reaction RuO(MeCp)* → Ru(MeCp)* + O* on Ru(0001) by RPBE//rev-vdW-DF2 -> activation barrier from the adsorbed reactant 0.18 eV
CH3C(O)CHC(CH2)O(ads) → CH3CCHC(CH2)O(ads) + O(ads) on the Mo(321) surface by r²SCAN+rVV10//rev-vdW-DF2 (remark: the same calculation in rev-vdW-DF2 missed its lab check) -> activation barrier from the adsorbed reactant 0.68 eV
dissociation step *CHCH2CCCH → *CH2CCCH + *CH on the (211) facet of Rh by rev-vdW-DF2 (remark: this method missed its lab check) -> activation barrier from the adsorbed reactant 0.72 eV